Computed values

## TaNbWAl (space group P4mm), 3 + 3 superlattice
MS-B86bl results
calculated band gap: 0.00 eV

## Cu3AsS4 (space group P-43m)
HSE06 hybrid DFT results
calculated band gap: 0.00 eV
experimental value: Cu3AsS4 (enargite, Pmn21): band gap 1.3 eV